First-principles data

stepped Cl-covered Si(001)-(2×1) with SB steps of the rebonded type, reaction SiH2(g) + Cl* → SiH2Cl* (insertion in a surface bond) at a surface Si atom that is rebonded to a step, 4.73 nm² cell
functional: rev-vdW-DF2//r2SCAN+rVV10
remark: not checked against measurements; a higher saddle may lie on the way; other bonds change too; the product isn't quite the equation's
reverse reaction barrier: 0.54 eV

α-cristobalite SiO2(101) with 4.9 Si-H per nm², etch step (*O)3SiH + HF(g) + NH3(g) → (*O)3SiF + H2(g) + NH3(g) (HF replacing H, with NH3 as the proton's relay), 1.63 nm² cell
functional: HSE06-D3(BJ)//r2SCAN+rVV10 with a ωB97M-V cluster correction
remark: r2SCAN+rVV10 missed its lab check on barriers; a higher saddle may lie on the way; the saddle covers only a later part of the step; the saddle covers only part of the step
reverse activation barrier with respect to the adsorbed final state: 1.60 eV

a Si dangling bond (backed by two C and one N) near the interface of nitrided SiO2 on 4H-SiC(11-20), 0.6 Å into the 4H-SiC from interface 2, total charge +1, reaction: Si-H + H on an anion → bare Si + H2
functional: r²SCAN
remark: one path at one site in one model; the same calculation in HSE06 missed its lab check
activation energy of the reverse reaction: 0.31 eV

chlorinated rutile TiO2(110), with 2.6 terminal Cl and 2.6 bridging Cl per nm², etch step *TiCl2 + *O + HF(g) + HF(g) → *TiCl2-F + *O-H + HF(g) (HF splitting its H-F bond over TiCl2 and O, with a second HF as the proton's relay), at a site where one Ti atom starts bonded to O at 1.83, O at 1.84, O at 1.96, O at 2.01, Cl at 2.47, Cl at 2.50 Å, 1.15 nm² cell
functional: ωB97M-V//r2SCAN+rVV10
remark: not checked against measurements; a barrierless path may exist; a higher saddle may lie on the way; includes the strain of a crowded layer; other bonds change too; sensitive to the slab's thickness; the barrier may be largely the molecule's release from another site; the product isn't quite the equation's; the saddle covers only a later part of the step; the saddle covers only part of the step
reverse barrier height referenced to the adsorbed products: 1.45 eV

As dangling bond (backed by three Ga) near the interface of HfO₂ on GaAs(110), 1.3 Å into the GaAs from interface 1, the upper (110) face of GaAs against HfO2, total charge 0, reaction: As• + H2 → As-H + H
functional: r²SCAN
remark: one path at one site in one model; the released atom ends up bonded, not free; an end point may not be fully relaxed; not checked against measurements
activation energy of the reverse reaction: 0.01 eV

hydroxylated β-Ga₂O₃(010) surface (5.8 terminal OH nm⁻², 5.8 bridging OH nm⁻²), reaction O-H* + InMe2(dmp) → O-InMe(dmp)* + CH4 (first ligand exchange; dmp = 3-dimethylaminopropyl), 1.37 nm² cell
functional: ωB97M-V//r2SCAN+rVV10
remark: r2SCAN+rVV10 missed its lab check on barriers; a higher saddle may lie on the way; a lower path may exist; other bonds change too
E_b,rev referenced to the adsorbed products: 1.86 eV

vacant O site near the interface of SiO₂ on the (001) surface of Si₀.₇₅Ge₀.₂₅ strained to Si, 0.9 Å into the Si0.75Ge0.25 from interface 1, total charge 0, reaction: Si-Si + H2 → Si-H + H-Si
functional: r²SCAN
remark: one path at one site in one model; not checked against measurements
activation energy of the reverse reaction: 2.04 eV

chlorinated α-Al2O3(0001), with 5.1 terminal Cl and 5.1 bridging OH per nm², etch step *AlCl + *OH + HCl(g) → *AlCl-Cl + H2O(g) (HCl turning OH into H2O), 1.37 nm² cell
functional: r2SCAN+rVV10
remark: not checked against measurements; the product is barely a minimum
reverse barrier height referenced to the adsorbed products: 0.00 eV

O-vacancy defect near the interface of an amorphous Al₂O₃ film on amorphous InGaZn₄O₇, 0.2 Å into the amorphous InGaZn4O7 from interface 2, total charge +1, reaction: H in the O vacancy → the vacancy + H on a nearby anion
functional: HSE
remark: one path at one site in one model; may include a change elsewhere in the stack; the end differs between HSE06 and r2SCAN; not checked against measurements
activation energy of the reverse reaction: 1.89 eV
reaction energy ΔE_r (E_FS − E_IS): -0.32 eV

V_O near the Al₂O₃/4H-SiC(0001) interface, 0.8 Å into the amorphous Al2O3 from interface 1, the Si face, (0001), of 4H-SiC against Al2O3, total charge +1, reaction: H in the O vacancy → the vacancy + H on a nearby anion
functional: HISS
remark: one path at one site in one model; the products have a lower arrangement; not checked against measurements
activation energy of the reverse reaction: 0.18 eV
reaction energy ΔE_r (E_FS − E_IS): 2.70 eV

hydrogen-covered GaN(0001), reaction Ga(CH3)3(g) + H* → Ga(CH3)2* + CH4(g) (exchange with a surface group; the molecule's C atom bonds to the surface group's H atom, and the rest of the molecule stays on the surface) at a surface Ga atom, H on three top atoms in four, 1.05 nm² cell
functional: HSE06-D3(BJ)//r2SCAN+rVV10
remark: not checked against measurements; other bonds change too; the product isn't quite the equation's
E_b,rev referenced to the adsorbed products: 0.92 eV

O-vacancy defect near the interface of an amorphous HfO₂ film on amorphous InGaZnO₄, 0.1 Å into the amorphous InGaZnO4 from interface 2, total charge 0, reaction: the O vacancy + H2 → 2 H on its cations
functional: RPBE
remark: one path at one site in one model; not checked against measurements
activation energy of the reverse reaction: 0.19 eV

aminated monoclinic HfO₂(001) surface carrying 3.8 μ-NH₂ and 3.8 μ-OH groups per nm², etch step *Hf + *OH + HBr(g) → *Hf-Br + H2O(g) (HBr turning OH into H2O), 1.06 nm² cell
functional: rev-vdW-DF2//r2SCAN+rVV10
remark: not checked against measurements; a lower path may exist; other bonds change too; the surface is metastable, as it has a lower form
reverse barrier height referenced to the adsorbed products: 1.10 eV
overall barrier including desorption (largest rise from any state to a later one): 2.01 eV

H-precovered Si₀.₅Ge₀.₅(001)-(2×1), reaction site excepted, under −2.0% epitaxial strain to match Si, reaction Ge2H6(g) → GeH3* + GeH3* (dissociative adsorption; GeH3 goes to the Si atom and GeH3 to the Ge atom) at the two atoms of one dimer (bare Si and bare Ge), 2.36 nm² cell
functional: HSE06-D3(BJ)//r2SCAN+rVV10 with a ωB97M-V cluster correction
remark: r2SCAN+rVV10 missed its lab check on barriers; a lower path may exist; one random arrangement of the alloy; other bonds change too; the product isn't quite the equation's
reverse reaction barrier: 1.39 eV

W(110) with a terrace Br density of 0.9 per nm², etch step *WBr + *Br → WBr2(g) (the W is an adatom, and takes Br from the terrace), 1.13 nm² cell
functional: RPBE//r2SCAN+rVV10
remark: not checked against measurements; a higher saddle may lie on the way
reverse barrier height referenced to the adsorbed products: 0.56 eV

InP(100)-(2×2), ending in P dimers with one H each, etch step *In + *PH2 + HF(g) → *In-F + PH3(g) (HF turning PH2 into PH3; once the site has reacted with 1 HF), 1.39 nm² cell
functional: rev-vdW-DF2//r2SCAN+rVV10
remark: not checked against measurements; a spin crossing wasn't calculated; the product is barely a minimum
reverse barrier height referenced to the adsorbed products: 0.02 eV